First-principles data

Crystal, Space group, Case, experiment, Method, Remark, Result
CaAs3, P-1, -, -, r2SCAN + SOC, "The undoped crystal's own electrons and holes change the coefficient by 10 μV/K or more up to 10¹⁹ per cm³ at 300 K, up to 10²⁰ at 600 K and up to 10²⁰ at 900 K, and the second set's often at heavier doping and lower temperature too. Those values, of which some even have their sign reversed, hang on the overlap, and on giving electrons and holes the same relaxation time. r2SCAN can close a real gap", undoped electrical conductivity over relaxation time along the third principal axis at 300 K 1.3 ×10¹⁸ per Ω m s; undoped electrical conductivity over relaxation time along the third principal axis at 600 K 2.9 ×10¹⁸ per Ω m s; undoped electrical conductivity over relaxation time along the third principal axis at 900 K 5.0 ×10¹⁸ per Ω m s
CsGdMo2O8, P2/c, at 300 K, -, DFT-r2SCAN, -, frequency at which the normalised accumulated lattice thermal conductivity reaches 50% 63 cm^-1; frequency at which the normalised accumulated lattice thermal conductivity reaches 90% 402 cm^-1
molybdenum trioxide (MoO3), Pna2_1, -, -, DFT-r2SCAN, signs depend on the cell's orientation, e15 component of the piezoelectric stress tensor 0.60 C/m²; e24 component of the piezoelectric stress tensor 0.02 C/m²; e31 component of the piezoelectric stress tensor -2.09 C/m²; e32 component of the piezoelectric stress tensor -2.00 C/m²; e33 component of the piezoelectric stress tensor 2.87 C/m²
double perovskite LiNd2IrO6, -, -, -, r2SCAN and HSE06, -, electronic dielectric constant 5.20; ε_ionic 13.7; real part of the refractive index 2.28; birefringence 0.135; sub-bandgap reflectance 0.152; electronic polarizability 16.8 Å³ per formula unit
Te2SeO7, Pmn21, -, -, r2SCAN+rVV10, -, average on-site force constant of Te 377 N/m; average on-site force constant of Se 887 N/m; average on-site force constant of O 233 N/m
TlMo3Te3, P63/m, electrons, -, HSE06 + SOC, -, S at carrier concentration 1e+18 cm⁻³ and T = 600 K 8 uV/K; S at carrier concentration 1e+19 cm⁻³ and T = 600 K 7 uV/K; S at carrier concentration 1e+20 cm⁻³ and T = 600 K -4 uV/K; S at carrier concentration 1e+21 cm⁻³ and T = 600 K -27 uV/K
potassium pyruvate (C3H3KO3), P2_1/c, holes, -, HSE06 + SOC, "The holes are so heavy that they may hop rather than move in bands, which the calculation assumes", S at carrier concentration 1e+18 cm⁻³ and T = 900 K 816 uV/K; S at carrier concentration 1e+19 cm⁻³ and T = 900 K 618 uV/K; S at carrier concentration 1e+20 cm⁻³ and T = 900 K 419 uV/K; S at carrier concentration 1e+21 cm⁻³ and T = 900 K 217 uV/K
Ba2YScS5, Cmc21, -, -, r2SCAN+rVV10, -, vib. free energy (50 K) 33 meV atom⁻¹; vib. free energy (100 K) 30 meV atom⁻¹; vib. free energy (200 K) 11 meV atom⁻¹; vib. free energy (298 K) -17 meV atom⁻¹; vib. free energy (600 K) -148 meV atom⁻¹; vib. free energy (1000 K) -381 meV atom⁻¹
PtSnSe4, C2/m, -, -, HSE06 + SOC, -, intrinsic S at 600 K 164 uV/K; intrinsic S at 900 K 115 uV/K
CaFe2O4-type BaLa2O4, -, holes, -, r2SCAN + SOC, "The holes are so heavy that they may hop rather than move in bands, which the calculation assumes", S at carrier concentration 1e+18 cm⁻³ and T = 600 K 784 uV/K; S at carrier concentration 1e+19 cm⁻³ and T = 600 K 586 uV/K; S at carrier concentration 1e+20 cm⁻³ and T = 600 K 388 uV/K; S at carrier concentration 1e+21 cm⁻³ and T = 600 K 196 uV/K
SrLaAuTe2Se, Cmcm, -, -, r2SCAN + SOC, "The undoped crystal's own electrons and holes change the coefficient by 10 μV/K or more up to 10¹⁸ per cm³ at 900 K, and the second set's often at heavier doping and lower temperature too. Those values hang on the gap, and on giving electrons and holes the same relaxation time. r2SCAN usually makes a gap too narrow. HSE06 gives these bands a gap of 1.34 eV", intrinsic a-axis conductivity normalised by the relaxation time τ at 600 K 0.00020 ×10¹⁸ per Ω m s; intrinsic a-axis conductivity normalised by the relaxation time τ at 900 K 0.012 ×10¹⁸ per Ω m s; intrinsic b-axis conductivity per unit relaxation time (σb/τ) at T = 600 K 0.00011 ×10¹⁸ per Ω m s; intrinsic b-axis conductivity per unit relaxation time (σb/τ) at T = 900 K 0.0068 ×10¹⁸ per Ω m s; intrinsic c-axis conductivity per unit relaxation time (σc/τ) at T = 600 K 8.9e-05 ×10¹⁸ per Ω m s; intrinsic c-axis conductivity per unit relaxation time (σc/τ) at T = 900 K 0.0050 ×10¹⁸ per Ω m s
CuGaI3Br, P1, at 300 K, -, r2SCAN+rVV10, -, median MFP of heat-carrying phonons 16 nm; median velocity of the phonons responsible for heat conduction 1.3 km s⁻¹; median relaxation time of heat-carrying phonons 11 ps
γ-TiCu, P4/nmm, -, -, DFT-r2SCAN, -, temperature coefficient of resistance (TCR) at 300 K 0.38 % per K; ρ(77 K) 2.3 micro-ohm cm; 8 nm wire resistivity at 300 K along the best of three axes 27 micro-ohm cm; current-weighted average electron MFP ⟨ℓ⟩ at 300 K 6.3 nm; τ_Drude (300 K) 14 fs; electronic thermal conductivity from the Wiedemann–Franz law at 300 K 39 W/(m·K)
Cd2ZnTe3, Cc, -, -, r2SCAN+rVV10 and r2SCAN, -, elastic constant C11 72.2 GPa; elastic constant C12 35.0 GPa; elastic constant C13 29.9 GPa; elastic constant C22 72.8 GPa; elastic constant C23 30.3 GPa; elastic constant C33 76.0 GPa
Hf2Se3S3, Pm, -, -, HSE06 + SOC, -, electrical conductivity per relaxation time σ/τ of the undoped material at 600 K 8.2e-05 ×10¹⁸ per Ω m s; electrical conductivity per relaxation time σ/τ of the undoped material at 900 K 0.0075 ×10¹⁸ per Ω m s
Zn4P6N12Te, I-43m, -, "density 4.32 g/cm³ (cubic, from X-ray cell)", DFT-r2SCAN, -, ΔE_hull 0.0 meV atom⁻¹; cohesive energy per atom 4.39 eV atom⁻¹; calculated density 4.32 g cm⁻³; DFT+SOC formation energy -0.652 eV atom⁻¹